formula	space group	system	functional	defect formation energy [eV]
Nb₄W₃	P1	neutral Nb vacancy (site 2 of 4), 35-atom cell, W-rich	r2SCAN meta-GGA	4.16
ScSe	P63/mmc	neutral B interstitial, 36-atom cell, Sc-rich	GGA-PBEsol	2.69